isolated neutral Sc–Ta diatomic system, lowest state found, positive when the dipole vector (− to +) points toward Ta by scalar-relativistic r²SCAN => dipole moment function μ(R) at R = 1.3 Å -0.70 D, dipole moment function μ(R) at R = 1.4 Å -1.12 D, dipole moment function μ(R) at R = 1.5 Å -1.52 D, dipole moment function μ(R) at R = 1.6 Å -1.94 D, dipole moment function μ(R) at R = 1.8 Å -3.90 D, dipole moment function μ(R) at R = 2 Å -3.49 D
gaseous As(SiH3)3, name: tris(silyl)arsine by ωB97M-V without VV10//ωB97X-D3(BJ) => net dipole moment 0.11 D